La2CoIr3Si4 (P-4m2) by DFT (r2SCAN) → avg. Bader vol. (La) 19.9 Å³, avg. Bader vol. (Co) 13.6 Å³, avg. Bader vol. (Ir) 22.0 Å³, avg. Bader vol. (Si) 13.6 Å³